Simulation summary

[PBE0-D3(BJ)] gaseous Ga(OH)3: Ga-O distance (centre to ligand) = 1.766 Å, intrinsic atomic orbital charge on the central Ga = 1.31 e, Bader charge on the central Ga = 1.88 e
[B3LYP-D4/C-PCM] Ga(OH)₂(H₂O)-OGa(OH)₂(H₂O)(aq), before any attack on the bond shown by the dash, its lowest tautomer has a proton moved: Ga-O distance (bond to the leaving group) = 1.939 Å
[B3LYP-D4/C-PCM] first intermediate in the aqueous cleavage of the Ga-O bond of Ga(OH)2(H2O)-OIn(OH)2(H2O) (a cluster model of an oxide of In, Ga, Zn or Sn, such as IGZO or ITO) by oxalic acid, 3 further explicit waters, etchant at 1 mol/L, a path on which the metal first binds the new group; at this point: with the bond whole and a new group other than water on the metal: Ga-O distance (bond to the leaving group) = 2.001 Å
[ωB97X-D3(BJ)] gaseous Ga(acac)⁺, doublet, cation of: (acetylacetonato)gallium: Ga-O distance (center to ligand) = 1.843 Å, O-Ga-O angle = 100 degrees